{"formula": "Hacac/Rh(211) adsorption system", "case": "Hacac: acetylacetone (enol)", "xc": "r2SCAN+rVV10//rev-vdW-DF2", "remark": "the same calculation in rev-vdW-DF2 missed its lab check on binding energies; the slab's lower magnetic state isn't used", "adsorption free energy in the harmonic approximation at 200 °C and 10 Pa [eV]": -1.01, "adsorption free energy in the harmonic approximation at 300 °C and 10 Pa [eV]": -0.72, "adsorption free energy in the harmonic approximation at 400 °C and 10 Pa [eV]": -0.44}
{"formula": "interstitial O in amorphous InGaZnO4", "case": "at a site where it rests at charge 0 as a peroxide ion, with O bonded to Ga at 1.94 Å, In at 2.21 Å, and O bonded to In at 2.10 Å, Zn at 2.17 Å, Fermi level at the conduction band minimum, against ½O2", "xc": "HSE06 (relaxed in HSE06)", "remark": "a learned potential made the glass; not checked against measurements, and a related check on crystals missed; one site in one model", "formation energy in charge state 0 [eV]": 0.99, "formation energy in charge state -1 [eV]": 0.00, "formation energy in charge state -2 [eV]": -1.58}
{"formula": "gaseous OsH4", "case": "name: osmium tetrahydride", "xc": "ωB97M-V without VV10//ωB97X-D3(BJ)", "total dipole moment [D]": 0.00}
{"formula": "gas-phase dissociative ionization e⁻ + GaBr3(SMe2) → GaBr3 + Me2S⁺ + 2 e⁻", "xc": "PBE0-D3(BJ)//ωB97X-D3(BJ)", "remark": "not checked against measurements", "thermochemical threshold at 0 K [eV]": 9.60}